Task: estimate the DD-PBE0 on HSE06 geometries result for the tungsten-lutetium pair (WHf–LuHf) in monoclinic HfO$_{2}$ in P2$_{1}$/c (charge -1, spin 1, about C1 symmetry).
Answer: net unpaired spin on all hafnium atoms combined 0.07 electrons, net unpaired spin on all lutetium atoms combined 0.00 electrons, net unpaired spin on all oxygen atoms combined 0.44 electrons and net unpaired spin on all tungsten atoms combined 1.50 electrons

Task: estimate the PBEsol result for layered hexagonal AlN co-doped with 4.17 cat% Be and 4.17 cat% Zr, held flat (stress-free, one quasi-random Al44Be2Zr2N48 cell) (remark: not checked against measurements).
Answer: cell length a 3.307 Å and lattice constant c 4.186 Å

Task: estimate the rev-vdW-DF2//r2SCAN+rVV10 result for the etch step Cl2(g) → Cl (on a further Si) + Cl (on its neighbour Si), with the surface's Si-Si and Si-Si parted, and Si-H formed (the first reaction of Cl2 near the Si-Si back bond of (*Si)3SiH) on Si(111) whose top-layer Si atoms each carry one H (1.15 nm² cell) (remark: not checked against measurements).
Answer: pre-reaction adsorption energy, negative for a bound state -0.25 eV and energy of the product relative to the separated reactants -1.00 eV

Q: What does r2SCAN+rVV10//rev-vdW-DF2 give for the reaction BH3* → BH2* + H* on Ru(0001) precovered with 23.6 B per nm² (1.02 nm² cell) (remark: the same calculation in rev-vdW-DF2 missed its lab check on clean surfaces' barriers; the layer has a lower arrangement that the search missed; the saddle has no imaginary mode on a rigid slab; counts from the reactant's rearranged layer; the top may be too high, as its layer is in a higher form than the reactant's; the search may have missed a lower arrangement of the layer)?
A: The saddle-point energy with respect to the gaseous reactant is -1.60 eV and the transition-state destabilization relative to the clean surface, both energies referenced to the gas (positive = less stable) is 1.46 eV.

Q: What does ωB97X-D3(BJ) give for the gas-phase ligand exchange Ir(hfac)(CO)2 + SiH2Cl2 → IrCl(CO)2 + SiH2ClOC(CF3)(CHC(CF3)(O)) (hfac: hexafluoroacetylacetonate)?
A: The 298 K reaction entropy at 1 bar is 34.9 J/(mol K) and the ΔZPE_rxn is -1.5 kJ/mol.

Task: estimate the r²SCAN result for an O atom (bonded to 3 Ga at 1.82 to 2.04 Å) in amorphous In-Ga-Zn oxide (In:Ga:Zn = 1:2:1) (defect-free, quenched sample 7) (remark: such values missed their lab check; a learned potential made the glass).
Answer: ¹⁷O quadrupolar coupling constant C_Q 6.17 MHz and η (EFG) 0.24

Q: What does r²SCAN give for a Zn atom (bonded to 4 O; 3.11 Å from the defect) at an O vacancy holding one H (charge +1; as H on metal; the missing O was bonded to 4 In; nearest metals In at 2.1 Å, In at 2.3 Å, In at 2.3 Å, In at 2.5 Å and In at 3.1 Å) in amorphous In-Ga-Zn-O (In:Ga:Zn = 3:1:1) (remark: such values missed their lab check; a learned potential made the glass)?
A: The ⁶⁷Zn quadrupolar coupling constant C_Q is 14.7 MHz and the η (EFG) is 0.66.

Task: estimate the r2SCAN+rVV10 result for the reaction O-H* + BMe3 → O-BMe2* + CH4 (first ligand exchange) on hydroxylated α-Al2O3(0001), with 15.3 bridging OH per nm² (1.37 nm² cell).
Answer: vacuum-aligned highest occupied eigenvalue of the initial slab -5.57 eV, vacuum-aligned lowest empty level of the slab before the surface reaction -0.59 eV, E$_{HOMO}$ − E$_{vac}$ of the slab after the reaction step with any gaseous product removed -5.79 eV and vacuum-referenced LUMO level of the slab after the step and desorption of any gaseous product -0.73 eV

Task: estimate the r2SCAN-D4//ωB97X-D3(BJ) result for the pre-reaction complex of the gas-phase oxidative addition Pt(CH$_{3}$)$_{2}$(CO) + CH$_{3}$CH$_{2}$I → Pt(C$_{2}$H$_{5}$)(CH$_{3}$)$_{2}$I(CO) (singlet) (remark: not checked against measurements).
Answer: H(298 K) − ΣH(free reactants, 298 K) -74.8 kJ/mol

Q: What does r2SCAN-D4/SMD//B3LYP-D4 give for aqueous H$_{2}$O$_{2}$/F⁻ oxidation of the Ge-Si bond in a GeH$_{3}$-SiH$_{3}$ cluster representing SiGe (3 further explicit waters, etchant at 1 mol/L, its parts already together, multistep oxidation) (remark: this method missed its lab check; the change with temperature is unreliable; ωB97M-V's barriers for Ge and SiGe are far above those from measured etch rates)?
A: The log10(k$_{Eyring}$/s⁻¹) per bond at 80 °C with 1 mol/L pre-associated etchant is 2.2.

Q: What does RPBE on rescaled r2SCAN geometries give for a free-standing 1.79 nm thick (100) film of TaC in Fm-3m (8 atomic layers, 300 K, current along [001]) (remark: not checked against measurements)?
A: The G$_{ball}$/W (ΔE$_{F}$ = -0.2 eV) is 20.1 G₀/nm, the G$_{ball}$/W (ΔE$_{F}$ = -0.1 eV) is 20.8 G₀/nm, the G$_{ball}$/W (ΔE$_{F}$ = +0.1 eV) is 22.5 G₀/nm and the G$_{ball}$/W (ΔE$_{F}$ = +0.2 eV) is 23.2 G₀/nm.

Task: estimate the r2SCAN+rVV10 result for the band of the O-H stretch of weakly hydrogen-bonded OH bonded to Ga and In (one mode per cell) at the reacting site after the step O-H* + Si2Cl6 → O-Si(SiCl3)Cl2* + HCl (SiCl3 = trichlorosilyl) on InGaZnO$_{4}$ (amorphous, surface OH: 6.9 nm⁻²) (1.2 nm² cell) (remark: such values missed their lab check in r2SCAN+rVV10; one small patch, and a learned potential made the glass; the product may have lower forms).
Answer: harmonic vibrational frequency 3711 1/cm and harmonic frequency with H replaced by D 2701 1/cm

Q: What does RPBE//rev-vdW-DF2 give for Al(acac)I adsorbed on Al-terminated NiAl(100) (acac: acetylacetonate) (remark: the same calculation in rev-vdW-DF2 missed its lab check)?
A: The reaction energy of formation from solid aluminum and the gases CH$_{4}$, H$_{2}$O, HI and H$_{2}$ is 2.26 eV.

Q: What does HSE06 on r2SCAN geometries give for a Ga atom (bonded to 4 O; 3.31 Å from the defect) at an O vacancy (charge 0; the missing O was bonded to 1 Ga and 3 Zn; nearest metals Zn at 1.6 Å, Zn at 1.6 Å, Zn at 1.9 Å, Ga at 2.2 Å and Ga at 3.2 Å) in Ga-Zn-O in the amorphous phase (Ga:Zn at. ratio 1:1) (remark: such values missed their lab check; a learned potential made the glass)?
A: The ⁷¹Ga QCC (C_Q) is -7.6 MHz.

Task: estimate the rev-vdW-DF2 with HSE06 band edges result for a vanadium dopant on an aluminum site in ordered AlSb$_{0.5}$As$_{0.5}$ in P-4m2 (an ordered alloy, with the pure elements as reservoirs) (remark: not checked against measurements).
Answer: formation energy ΔE$_{f}$ with the Fermi level at the center of the bandgap 1.66 eV and q minimizing the formation energy E$_{f}$(q) at E$_{F}$ = E$_{g}$/2 above the VBM 0.00 e

Q: What does PBEsol on rescaled r2SCAN geometries give for Cl migration by the interstitial mechanism in TaSi2 in P6222 (remark: not checked against measurements)?
A: The classical energy barrier to three-dimensional migration (no ZPE) is 0.90 eV and the migration energy E$_{m}$ for three-dimensional diffusion including r2SCAN ZPE is 0.89 eV.